DFT results

We ran GGA-PBEsol on monoclinic Zn3Sn3Sb5P (Cm) (remark: doubtful: it relaxed to a cell whose proportions differ from the given one's by over 8%) and found that its E_f is -0.02 eV atom⁻¹.
We ran GGA-PBEsol on CsKLi2O2 (Cm) and found that its E_f is -1.41 eV atom⁻¹.
When orthorhombic In2Al2As3Bi (Pmm2) is calculated with r²SCAN, the E_f is -0.35 eV atom⁻¹.
We ran SevenNet-l3i5 (machine-learned potential) on Ba3Hf2PbO9 (P-3m1) and found that its E_f is -2.82 eV atom⁻¹.